Calculated properties

## ferroelectric LN, Li-site Ir (Ir_{Li})
DD-RSH-CAM results
nearest-neighbour distance d_NN of Ir (neighbour: O), charge -3: 1.99 angstrom
off-centre displacement of the Ir atom at charge -3: 1.00 angstrom
nearest-neighbour distance d_NN of Ir (neighbour: O), charge -4: 1.97 angstrom
off-centre displacement of the Ir atom at charge -4: 1.03 angstrom

## tausonite (strontium titanium oxide), Sr-site Ir (Ir_{Sr})
HSE06 hybrid DFT results
nearest-neighbour distance d_NN of Ir (neighbour: O), charge +5: 1.65 angstrom
off-centre displacement of the Ir atom at charge +5: 0.96 angstrom
nearest-neighbour distance d_NN of Ir (neighbour: O), charge +4: 1.70 angstrom
off-centre displacement of the Ir atom at charge +4: 0.97 angstrom
nearest-neighbour distance d_NN of Ir (neighbour: O), charge +3: 1.92 angstrom
off-centre displacement of the Ir atom at charge +3: 0.99 angstrom

## rhombohedral barium titanium oxide (space group R3m), Ba-site Ir (Ir_{Ba})
DD-RSH-CAM results
nearest-neighbour distance d_NN of Ir (neighbour: O), charge +7: 1.88 angstrom
off-centre displacement of the Ir atom at charge +7: 0.99 angstrom
nearest-neighbour distance d_NN of Ir (neighbour: O), charge +4: 1.78 angstrom
off-centre displacement of the Ir atom at charge +4: 0.96 angstrom
nearest-neighbour distance d_NN of Ir (neighbour: O), charge +3: 1.86 angstrom
off-centre displacement of the Ir atom at charge +3: 1.04 angstrom